## CH4N2Se (P21212)
rVV10 results
mean electron mass: 1.22 electron masses

## Be₄CdTe₅ (#119)
PET-OMat-S+D3(BJ) (machine-learned potential) results
lowest optical phonon at the zone centre (negative if imaginary): 39.55 cm⁻¹

## Cr₃Cu₂NbS₈ (#166)
HSE06 hybrid DFT results
volume: 18 Å³ per atom

## Pb₄S₃Se₂Sn (#139)
DFT (PBEsol) results
elastic constant C44: 18.11 GPa
Poisson's ratio (Hill average): 0.266
longitudinal speed of sound in a polycrystal: 3.601 km/s
transverse speed of sound in a polycrystal: 2.034 km/s
elastic Debye temperature: 226.2 K

## Ag₂BaS₂SeSiTe (#1)
EV93 results
hole mass (harmonic mean over directions): 0.387 m_e

## MoN₄TiV₂ (#187), at the lattice parameters of V₂MoCrN₄
HSE06 hybrid DFT results
computed band gap: 0.0 eV

## AlGa₂InSb₄ (#111)
r2SCAN meta-GGA results
transverse speed of sound in a polycrystal: 2.388 km/s
elastic Debye temperature: 252.7 K

## C₃Ge₃Si₄ (#160)
PET-OMat-S (machine-learned potential) results
elastic constant C44: 53.56 GPa
Poisson's ratio (Hill average): 0.266
Vickers hardness (empirical estimate): 8.936 GPa
longitudinal speed of sound in a polycrystal: 6.806 km/s
transverse speed of sound in a polycrystal: 3.843 km/s
elastic Debye temperature: 514.0 K

## AsP₂Sb₃Sc₆ (#12), biaxially strained by -0.5% in the (010) plane
HSE12s+SOC results
density of states within about 0.4 eV of the Fermi level: 0.149 states/eV per atom

## Fe₈Hf₃Ti (#160)
PBEsol+DMFT results
largest lasting moment of a d shell in the paramagnet: 0.942 μB
largest instantaneous moment of a d shell: 2.030 μB
mass enhancement of the quasiparticles: 2.147

## C₁₄H₁₀P₄ (#2)
DFT-LDA results
remark: doubtful: it includes the strain energy of another functional's geometry
energy of formation: 0.1 eV per atom

## Ti3Mo4 (I4/mmm), at 2.5 GPa
r2SCAN meta-GGA results
lattice constant a: 3.129 Å
lattice constant c: 22.52 Å
density: 7.941 g/cm³
mean distance to the nearest neighbour: 2.693 Å
shortest distance from Mo to its first shell of neighbours: 2.667 Å
longest distance from Mo to its first shell of neighbours: 3.297 Å

## Ga₄Ni₃PdPt₄ (#8)
r2SCAN meta-GGA results
density: 13.50 g/cm³
mean distance to the nearest neighbour: 2.500 Å
lattice constant a: 7.558 Å
lattice constant b: 8.136 Å
lattice constant c: 5.668 Å
β of the conventional cell: 108.7 °

## Bi₃SbSe₂Te₄ (#6)
Hartree-Fock results
onset of strong absorption (10 per μm): 5.418 eV
reflectance at 589 nm: 26.70 %
refractive index at 589 nm: 3.138
refractive index at 193 nm: 5.840
extinction coefficient at 193 nm: 2.669

## Ca2WO4 (I4/mmm)
DFT (PBEsol) results
density of states within about 0.2 eV of the Fermi level: 0.363 states/eV per atom

## Al₂BiInP₂ (#44)
DFT (PBEsol) results
density of states within about 0.2 eV of the Fermi level: 0.044 states/eV per atom